* ordered In₀.₅Al₀.₅Sb (Pmn2₁), +1.5% (100) biaxial strain: SevenNet-l3i5 (machine-learned potential) lowest zone-centre optic mode frequency (negative when imaginary) 31.26 1/cm